DFT results

Crystal  Symmetry  Theory  Remark  Mixing energy relative to Sc2Ge2O7 and Sc2Ti2O7 in the C2/m structure [meV/atom]
TiSc2GeO7  Cm  PET-OMAD-S (machine-learned potential)  doubtful: the cell and its end members may not have kept one structure  -6.853